Calculated properties

Crystal	Symmetry	System	Method	Remark	Hydrogen interstitial migration energy along the most favorable pathway [eV]
orthorhombic YMn2O5 (yttrium manganese oxide)	#55	-	r2SCAN+U (on a learned potential's structures, which DFT didn't relax again where its forces were small, with any size correction from that potential's own relaxations)	-	0.74
Ho2Ge2O7 pyrochlore	-	-	r2SCAN (on a learned potential's structures, which DFT didn't relax again where its forces were small, with any size correction from that potential's own relaxations)	here with no correction for the supercell's size	0.712
rhombohedral Mg3MnO4 (magnesium manganese oxide)	#166	ion: H, by: interstitial, directions: 1	r2SCAN+U (on a learned potential's structures, which DFT didn't relax again where its forces were small, with any size correction from that potential's own relaxations)	-	0.319
M'-LuTaO4	#13	-	r2SCAN (on a learned potential's structures, which DFT didn't relax again where its forces were small, with any size correction from that potential's own relaxations)	-	0.37
Gd3Al5O12	Ia-3d	-	r2SCAN (on a learned potential's structures, which DFT didn't relax again where its forces were small, with any size correction from that potential's own relaxations)	-	0.538
orthorhombic ScVO4 (scandium vanadium oxide)	#63	ion: H, by: interstitial, directions: 1	r2SCAN (on a learned potential's structures, which DFT didn't relax again where its forces were small, with any size correction from that potential's own relaxations)	-	0.116
rock-salt CaO	Fm-3m	-	r2SCAN+U (on a learned potential's structures, which DFT didn't relax again where its forces were small, with any size correction from that potential's own relaxations)	-	0.662
PrVO3	P21/c	ion: H, by: interstitial, directions: 1	r2SCAN+U (on a learned potential's structures, which DFT didn't relax again where its forces were small, with any size correction from that potential's own relaxations)	-	0.474
LuAlO3 perovskite	-	-	r2SCAN (on a learned potential's structures, which DFT didn't relax again where its forces were small, with any size correction from that potential's own relaxations)	-	0.503
ZnMnGeO4	Pnma	-	r2SCAN+U (on a learned potential's structures, which DFT didn't relax again where its forces were small, with any size correction from that potential's own relaxations)	-	0.242
Gd2Si2O7	P21/c	-	r2SCAN (on a learned potential's structures, which DFT didn't relax again where its forces were small, with any size correction from that potential's own relaxations)	-	1.077
orthorhombic AlPO4	#62	-	r2SCAN+U (on a learned potential's structures, which DFT didn't relax again where its forces were small, with any size correction from that potential's own relaxations)	-	0.204
NaLuTi2O6	Pmn21	-	r2SCAN (on a learned potential's structures, which DFT didn't relax again where its forces were small, with any size correction from that potential's own relaxations)	-	0.588
K2NiF4-type Ca2GeO4	-	-	r2SCAN (on a learned potential's structures, which DFT didn't relax again where its forces were small, with any size correction from that potential's own relaxations)	-	0.494
Ca3MoO6	R-3	-	r2SCAN (on a learned potential's structures, which DFT didn't relax again where its forces were small, with any size correction from that potential's own relaxations)	-	0.978
cubic CaFe3Ti4O12 (calcium iron titanium oxide)	#204	-	r2SCAN+U (on a learned potential's structures, which DFT didn't relax again where its forces were small, with any size correction from that potential's own relaxations)	here with no correction for the supercell's size	0.392